Simulation summary

Formula  Symmetry  Functional  Result
La$_{4}$Ti$_{5}$O$_{2}$S$_{12}$  #38  r²SCAN  V/N 19.8 Å³ per atom
BaLaMnSnO$_{6}$  #8  HSE  computed band-gap energy 2.11 eV
Cs$_{2}$Cu$_{3}$CoF$_{10}$  #2  r2SCAN+U  hull distance 1 meV per atom; density ρ 4.74 g/cm^3
C$_{13}$H$_{20}$ClGaN$_{2}$O$_{2}$  #2  r2SCAN+rVV10  V/N 8.9 Å³ per atom
ZrTiRu  #74  r²SCAN  average interband ε₂ between 800 and 2500 nm 51
Na2RuCl6  P21/c  r2SCAN shifted to the HSE06 gap  refractive index in the long-wavelength limit 2.00; ε$_{inf}$ 4.01; optical constant n at 589 nm 1.87; Δn (long-wavelength limit) 0.028; birefringence Δn at 589 nm 0.403; energy at which direct absorption first reaches 1 per micrometre 1.92 eV
MgMnI4  C2/m  r2SCAN+U+rVV10  electron effective mass parallel to the layers 0.99 m0; conduction-band density-of-states effective mass 4.0 m0; effective density of states in the conduction band at 300 K 2e+20 cm⁻³; energy separation to the next conduction band of the same spin 0.39 eV; hole eff. mass 1.1 m0; in-plane hole effective mass 0.77 m0
Pt$_{3}$Zn$_{5}$  #65  r²SCAN  platinum 5d occupation number per atom 9.3; occupied Pt 5d band center relative to the Fermi level -3.75 eV; zinc 3d occupation number per atom 10; occupied Zn 3d band center relative to the Fermi level -7.81 eV
ZrRuRhGa  #216  r²SCAN  mean Bader atomic volume of zirconium 12.0 Å^3; mean Bader atomic volume of ruthenium 18.3 Å^3; mean Bader atomic volume of rhodium 18.2 Å^3; mean Bader atomic volume of gallium 12.9 Å^3
Sc3NiPt2  P4/mmm  r²SCAN  ε$_{2}$ at 0.5 eV excluding the intraband (Drude) term 20; ε$_{2}$ at 0.75 eV excluding the intraband (Drude) term 10; ε$_{2}$ at 1 eV excluding the intraband (Drude) term 14; ε$_{2}$ at 1.25 eV excluding the intraband (Drude) term 8.0; ε$_{2}$ at 1.5 eV excluding the intraband (Drude) term 7.1; ε$_{2}$ at 2 eV excluding the intraband (Drude) term 6.6
K$_{2}$GdIrO$_{6}$  #225  r²SCAN  V/N 14.3 Å³ per atom
Rb$_{12}$Au$_{6}$O  #148  r²SCAN  ΔH$_{f}$ -0.33 eV/atom